Calculated properties

[LAK on r2SCAN geometries] amorphous In-Ga-Zn oxide (In:Ga:Zn = 5:1:6), O atom (neighbours In at 2.03 Å (which has 5 O), In at 2.06 Å (5 O), In at 2.10 Å (5 O); 2.82 Å from the defect) at an O vacancy holding one H (charge +1; as H on metal; the missing O was bonded to 3 In; nearest metals In at 2.1 Å, In at 2.3 Å, In at 2.5 Å, Zn at 3.4 Å and In at 3.5 Å) (remark: such values missed their lab check; a learned potential made the glass): C_Q (e²qQ/h) of ¹⁷O = 5.53 MHz, asymmetry ηQ of the quadrupole coupling tensor = 0.32
[binary-encounter-Bethe (BEB) theory on G0W0 levels//ωB97X-D3(BJ)] gaseous InBrI, name: bromoiodoindium (remark: this method missed its lab check): maximum total ionisation cross section by electron impact = 14.3 Å²
[PBEsol ΔSCF on r2SCAN+rVV10 geometries] bare, unpassivated amorphous InGaZnO4, N atom (bonded to 2 C and Hf, and to Ga of the surface) of intact adsorbed HfCp(NMe2)3, coverage 0.86 × 10¹⁴ cm⁻² (remark: not checked against measurements; one small patch, and a learned potential made the glass): core-level N 1s binding-energy shift relative to N bonded to 2 C and Hf in gaseous HfCp(NMe2)3, a mean over 3 such atoms = 1.14 eV
[ωB97M-V with measured sublimation enthalpies] the reaction WBr5(g) + 5/3 (CH3)2NNH2(g) → W(s) + 5/3 CH3NCH2(g) + 5/6 N2(g) + 5 HBr(g) (remark: this method missed its lab check): reaction enthalpy at 298 K = 0.05 eV
[RPBE] silicon carbide (space group F-43m), under (001)[110] shear, all other stress components relaxed: shear component of the Cauchy stress at an imposed shear strain of 1.4% = 3.30 GPa, shear component of the Cauchy stress at an imposed shear strain of 3.5% = 8.21 GPa, shear component of the Cauchy stress at an imposed shear strain of 7% = 16.2 GPa, shear component of the Cauchy stress at an imposed shear strain of 10.5% = 23.7 GPa, shear component of the Cauchy stress at an imposed shear strain of 14% = 30.5 GPa, shear component of the Cauchy stress at an imposed shear strain of 17.5% = 36.4 GPa
[r2SCAN on r2SCAN+rVV10 geometries] CoSi2(111) without adsorbates, its outer trilayer consisting of one Co plane between two Si planes, surface Si atom (bonded to 3 Co and 2 Si, and to Br and Ti of the adsorbate; 0.1 Å below the adsorbate-free surface's top heavy atom; one of 2 alike) beside intact adsorbed TiBr4, coverage 0.91 × 10¹⁴ cm⁻² (remark: partly dissociated, with a bond stretched by over 18%; at best metastable, as a reacted form is lower): Bader atomic charge q(Si) in the electronic ground state = 0.70 e, Si Bader charge (core-hole state, incl. hole charge) = -0.29 e
[RPBE] indium phosphide (space group P63mc), hexagonal wurtzite, shear plane (10-10), shear direction [-12-10], cell otherwise free to deform (remark: not checked against measurements): engineering shear strain at peak shear stress = 28 %
[a mean-field microkinetic model on RPBE//rev-vdW-DF2 (worse than guessing on published processes)] three-step thermal ALD of Ru on Ru(10-15) using Ru(EtCp)(DMPD), then O2, then H2, doses: 10 Pa for 2 s then 100 Pa for 10 s then 100 Pa for 10 s, with 5 s purges, dmpd: 2,4-dimethylpentadienyl (remark: this model missed its lab check; every site acts as a step edge in the model; the precursor already loosens a ligand as it lands; the model has no sink for the precursor's carbon, so any that stays limits growth; etching; that may be false, as this functional puts deposition too far uphill; etching may be this functional's error): net Ru loading per cycle at T = 300 °C = -190 atoms/nm²
[PBE0-D3(BJ) on r2SCAN+rVV10 geometries] glassy SrTiO3, reaction Sr-O + HCl → Sr-Cl + H-O of one molecule with one Sr-O bond, at one 2.66 Å bond chosen for a low-lying TS, where the attacked Sr has 7 O neighbors and the leaving O has 1 Ti and 3 Sr, at 81°, 107° and 136° to the bond (remark: the same calculation in r2SCAN+rVV10 missed its lab check on reaction energies; a learned potential made the glass; other bonds change too; the search is unsure in glasses with a metal; the molecule falls apart with no barrier): ΔrE relative to the infinitely separated molecule and glass, negative if exoergic = -2.04 eV
[HSE06] rutile GeO2 (space group P42/mnm), Fe on Ge's site, in its lowest form at each charge (remark: the supercell may bias an open shell's anisotropy; not checked against measurements): minimum eigenvalue of the elastic dipole tensor P(q = -1), electron chemical potential at the VBM (positive for a defect that expands the host) = 4.1 eV, elastic dipole P_mid (intermediate eigenvalue, positive for outward expansion of the crystal), charge -1, EF = VBM = 9.8 eV, highest principal component of the elastic dipole tensor, P_max (charge state -1, Fermi level at the valence band maximum, positive for expansion of the host) = 10.1 eV
[r2SCAN with HSE06 band edges] ordered ZnSe0.25S0.75 (space group P-43m), Re_{Zn}, ordered alloy, Re and Zn chemical potentials of 0 and 0 eV, respectively, referenced to the pure elements (remark: the defect may not keep this charge in a larger cell; an unsure finite-size correction; not checked against measurements): formation energy E_f of the defect with charge +4 for a Fermi level at the top of the valence band = 2.61 eV
[HSE06] Al2SbAs (space group P-4m2), Ge on Sb's site, an ordered alloy (remark: not converged with the cell's size; spin-orbit coupling matters here, and is left out; not checked against measurements): acceptor ionization energy (−1/0) = 0.22 eV, (−1/0) defect level below the bottom of the conduction band = 1.12 eV
[ωB97X-V] MoHCl4 + SiH4 → MoH2Cl3 + SiH3Cl ligand-exchange transition state in the gas phase, on the S = 1/2 spin surface: distance between the Mo and Cl atoms of the bond being broken = 2.44 Å, Mo–Cl Mayer BO (bond being broken) = 0.72, distance between the Si and H atoms of the bond being broken = 1.77 Å, Si–H Mayer BO (bond being broken) = 0.32, length of the developing molybdenum–hydrogen bond = 1.71 Å, Mayer bond order of the developing molybdenum–hydrogen bond = 0.58
[PBEsol (partly with r2SCAN force constants) + T-matrix and Boltzmann transport] wurtzite gallium nitride, La_{Ga}, q = +1, 1 unpaired spin, defect density 1e20 cm⁻³, without phonon-carrier scattering (remark: the same calculation in r2SCAN missed its lab check on dopants that give free carriers; leaves out scattering by the defect's spin or reorientation; rough, as its electronic state depends on the k-points; sensitive to a small gap between the defect's levels): mean phonon-defect scattering rate at 1 THz (mass perturbation only) = 0.052 ns⁻¹, mean phonon-defect scattering rate at 1.5 THz (mass perturbation only) = 0.31 ns⁻¹, mean phonon-defect scattering rate at 2 THz (mass perturbation only) = 1.2 ns⁻¹, mean phonon-defect scattering rate at 3 THz (mass perturbation only) = 16 ns⁻¹, mean phonon-defect scattering rate at 4 THz (mass perturbation only) = 65 ns⁻¹, mean phonon-defect scattering rate at 6 THz (mass perturbation only) = 24 ns⁻¹
[r2SCAN] c-silicon, (As_{Si} + As_{Si}) complex, spin state with total moment 1 μB for defect charge +1 and 0 μB for defect charge 0 (remark: it has rearranged away from the named sites; the pair isn't bound at some charges; this method missed its lab check): (0/+1) defect level above the top of the valence band = 0.65 eV, donor ionization energy (0/+1) = 0.12 eV
[r2SCAN] In-Zn-O in the amorphous phase (In:Zn at. ratio 5:1), O atom (bonded to 3 In and 1 Zn; 2.97 Å from the defect) at an O vacancy (charge +2; the missing O was bonded to 4 In; nearest metals In at 2.2 Å, In at 2.2 Å, In at 2.4 Å, In at 2.4 Å and In at 3.0 Å) (remark: such values missed their lab check; a learned potential made the glass): C_Q (e²qQ/h) of ¹⁷O = 4.01 MHz, asymmetry ηQ of the quadrupole coupling tensor = 0.63
[PBEsol ΔSCF on r2SCAN+rVV10 geometries] bare θ-TaN(0001), ending in Ta, surface Ta atom (bonded to H and 3 N; level with the adsorbate-free surface's top heavy atom; one of 2 alike) beside reacted EtSH (split into C2H5 (on Ta), S (on Ta) and H (on Ta)), coverage 1.12 × 10¹⁴ cm⁻² (remark: its lab check passed, but had no case like this; the surface is metastable, as it has a lower form; other products may be lower): tantalum 4f7/2 core-electron binding energy shift (ΔCEBE) from the same level in the substrate = -0.65 eV
[HSE06 at r2SCAN's lattice] cubic scandium oxide, (H_{i} + v_{Sc}) complex, charge 0, C1 symmetry, local vibrational mode: the highest of 4, mainly a stretch of O-H (remark: rough, as the stretch pulls hard on its neighbours): harmonic vibrational wavenumber = 3535 1/cm
[RPBE//rev-vdW-DF2] reaction Al(C2H5)3Cl* + ZrCpCl2* → Zr(C2H5)CpCl2* + Al(C2H5)2Cl* on Al-terminated D023-ZrAl3(110) (remark: further bonds break past the saddle): activation barrier with respect to the separately adsorbed reactants = 1.89 eV
[optB88-vdW//rev-vdW-DF2] SiH3CH3 adsorbed on Si-terminated tetragonal WSi2(112) precovered with 8.0 Cl per nm², 1.24 nm² cell (remark: the same calculation in rev-vdW-DF2 missed its lab check on clean surfaces; the surface itself rearranges; the layer rearranges into a lower form than its reference; may include a further rebuilding of the surface): adsorbate binding energy (negative = attractive) = -0.38 eV, change in adsorbate binding energy from the clean surface (positive = weakened, negative = strengthened) = 0.00 eV
[r2SCAN on HSE06 geometries] zincblende gallium arsenide, Zr_{Ga}, charge 0, spin 1/2, about D2 symmetry, nucleus: As with 4 Ga at 2.44 to 2.45 Å, 6.22 Å from the atom with the most spin, mean of 4 alike (remark: another electronic state than HSE06's; the isotropic part lacks core polarization; in a test radical the isotropic part was over 25% off the all-electron value): A_iso(⁷⁵As) = 12.2 MHz, ⁷⁵As dipolar hyperfine coupling A_dip (A∥ = A_iso + 2A_dip) = 1.22 MHz
[r2SCAN+rVV10] dimerized Ge(100) (2×1) fully covered by OH/H pairs, one per dimer, with the OH groups in line along one side of the row, Sn atom (in C6H18N3Sn; bonded to 3 N, and to O of the surface) of the adsorbed product of the step O-H* + Sn(NMe2)4 → O-Sn(NMe2)3* + HNMe2, coverage 0.78 × 10¹⁴ cm⁻² (remark: the product may have lower forms): shortest Sn-N bond distance = 2.00 Å, Sn-N bond length (max) = 2.07 Å, length of the Sn-O bond to the substrate = 1.96 Å, height along the surface normal, measured from the adsorbate-free slab's topmost heavy atom = 1.7 Å
[r2SCAN+rVV10] shorted PbZr0.5Ti0.5O3-based FeCAP (P4mm phase, (001) orientation) with Ni(001) electrodes, 17 cation planes thick, ending in PbO, ordered alloy, fcc Ni strained to fit the film, single domain, planes counted from the interface that the polarization points away from (remark: not checked against measurements; an interface reacted): average Bader charge of the cations in cation plane 7 = 1.40 e, average Bader charge of the cations in cation plane 8 = 2.46 e, average Bader charge of the cations in cation plane 9 = 1.40 e, average Bader charge of the cations in cation plane 10 = 2.45 e, average Bader charge of the cations in cation plane 11 = 1.40 e, average Bader charge of the cations in cation plane 12 = 2.46 e
[RPBE on rescaled r2SCAN geometries] Pt2Al3 (space group P-3m1), freestanding (10-10) thin film (t = 2.99 nm), 25-atomic-layer slab with two Al-terminated surfaces: N(EF) = 0.159 states/(eV atom)